* WTiO4 [No. 113]: GGA-PBE lattice constant a 4.798 Å, lattice constant c 5.787 Å, density 7.373 g/cm³, mean distance to the nearest neighbour 1.975 Å, mean distance from Ti to its 6 nearest neighbours 2.036 Å
* FeNiAl2 [Fm-3m]: WC net moment 0.09 μB per atom
* (10-10) CoPd surface [No. 166], film thickness 6.1 Å: GGA-PBE density of states within about 0.2 eV of the Fermi level 1.185 states/eV per atom, spin polarisation near the Fermi level -75.13 %, largest spin moment on one atom 1.961 μB
* (001) KSbS2 surface [No. 15], film thickness 5.8 Å: DFT-LDA surface energy 0.26 J/m²
* CaMgSi (calcium magnesium silicide) [No. 187], (11-20)-oriented surface, film thickness 4.6 Å: vdW-DF-C09 (remark: doubtful: it includes the strain energy of another functional's geometry) surface energy 1.02 J/m²
* Ge2MoSiO6, 2D slab: GGA-PBEsol largest spin moment on one atom 1.573 μB
* Nb3Ga2 [P4/mbm], neutral Ga vacancy, 30-atom cell: GGA-PBEsol density of states within about 0.4 eV of the Fermi level 0.557 states/eV per atom
* 1T-platinum(IV) selenide, 2D slab, 3 layers thick: DFT-LDA (remark: doubtful) density of states within about 0.2 eV of the Fermi level 0.180 states/eV per atom
* Cd6SeSTe4 [No. 143]: GLLB-SC hole mass (harmonic mean over directions) 0.243 m_e
* PtAuSn4 [No. 166], bismuth on the tin site (BiSn) (10-fold site), 1 out of 16: GGA-PBE (remark: doubtful) lattice constant c 23.42 Å
* SnPb3S4 [No. 221]: r²SCAN highest zone-centre vibration of the computed cell 112.8 cm⁻¹
* InGaNSb [No. 156]: GGA-PBEsol volume 21.4 Å³ per atom
* Li3Pb [Fm-3m], neutral H interstitial, 32-atom cell, Pb-rich: LAK (remark: doubtful: it includes the strain energy of another functional's geometry) defect formation energy 0.50 eV
* SnBiSbTe4 [No. 160]: PBE0 calculated smallest direct gap 1.069 eV
* TiSnS4 [No. 82], neutral titanium vacancy (VTi), 30-atom host supercell: DFT-LDA mean outward shift of the defect site's first shell of neighbours -0.625 Å, largest shift of a host atom 0.917 Å
* (100) HgGeSe2 surface [No. 31], film thickness 7.8 Å: GGA-PBEsol electron affinity 5.01 eV
* Ta2NbC3 [I4/mmm], (001) surface, 6.7 Å film: GGA-PBE work function 3.60 eV
* bcc Fe [Im-3m], (111) surface, 8.1 Å film: revPBE net moment 2.37 μB per atom
* CrSiTe3 [R-3], sheet, 2 layers: GGA-PBE largest spin moment on one atom 2.831 μB
* ZrMoP2 [P-6m2]: GGA-PBEsol volume 15.9 Å³ per atom
* (001) La2CdSnO6 surface [No. 14], film thickness 12.0 Å: GGA-PBE ionization potential 5.20 eV
* InGa2As3 [No. 8]: rSCAN (remark: doubtful: it includes the strain energy of another functional's geometry) energy of formation -0.42 eV per atom
* Sc2AlN3 [No. 11], neutral scandium-on-aluminum antisite defect (ScAl), 24-atom host supercell: r²SCAN mean outward shift of the defect site's first shell of neighbours 0.071 Å, largest shift of a host atom 0.111 Å
* HfZrCoNi3Si4 [P2]: GGA-PBEsol net moment 0.08 μB per atom